1. HI* → H* + I* on NiAl(110) (Al/Ni-terminated) with 7.5 I/nm² preadsorbed, surface cell area 0.94 nm²: rev-vdW-DF2 (remark: the barrier may be too high, as the path starts above the reactants' lowest state; the layer rearranges into a higher form than its reference, and a lower one may exist) breaking I-H bond distance at the TS 1.92 Å, imaginary frequency of the transition state (magnitude, rigid slab) 612 cm^-1, net charge on the adsorbate at the saddle point (Bader partitioning) -0.37 e, ΔZPE‡ (forward) -0.08 eV